Simulation summary

amorphous Ga-Zn oxide (Ga:Zn = 2:1), Ga atom (bonded to 5 O; 2.45 Å from the defect) at interstitial H (charge +1; as a hydroxyl; nearest metals Zn at 2.4 Å, Ga at 2.4 Å, Ga at 2.6 Å, Zn at 2.6 Å and Ga at 2.8 Å); r2SCAN meta-GGA (remark: such values missed their lab check; a learned potential made the glass; includes a lasting rearrangement of the glass); gallium-71 quadrupolar coupling C_Q 5.8 MHz; EFG asymmetry parameter η 0.69
amorphous gallium zinc oxide with an atomic Ga:Zn ratio of 5:1, Ga atom (with a share of the trapped electrons; neighbours O at 1.87, 1.88 and 1.90 Å; nearest metal Ga at 2.46 Å; 1.63 Å from the defect) at an O vacancy (charge 0; the missing O was bonded to 3 Ga; nearest metals Ga at 1.5 Å, Ga at 1.6 Å, Ga at 2.1 Å, Ga at 3.6 Å and Ga at 3.7 Å); HSE06 on r²SCAN geometries (remark: such values missed their lab check; a learned potential made the glass); gallium-71 quadrupolar coupling C_Q 23.3 MHz; EFG asymmetry parameter η 0.78
amorphous Ga2O3, Ga atom (bonded to 5 O; to 6 O without the defect; 3.64 Å from the defect) at interstitial H (charge -1; as a hydroxyl; nearest metals Ga at 2.5 Å, Ga at 2.6 Å, Ga at 2.9 Å, Ga at 3.2 Å and Ga at 3.2 Å); r2SCAN meta-GGA (remark: such values missed their lab check; a learned potential made the glass; it may ionize in a larger cell; metals trap two of the electrons); gallium-71 quadrupolar coupling C_Q 17.6 MHz; EFG asymmetry parameter η 0.34
amorphous indium gallium oxide with an atomic In:Ga ratio of 1:5, Ga atom (bonded to 4 O and 1 H; to 4 O without the defect; 1.72 Å from the defect) at interstitial H (charge -1; as H on metal; nearest metals Ga at 1.6 Å, Ga at 1.7 Å, Ga at 2.7 Å, Ga at 3.1 Å and Ga at 3.1 Å); r2SCAN meta-GGA (remark: such values missed their lab check; a learned potential made the glass; usually not the lowest form at this charge); gallium-71 quadrupolar coupling C_Q -5.7 MHz; EFG asymmetry parameter η 0.68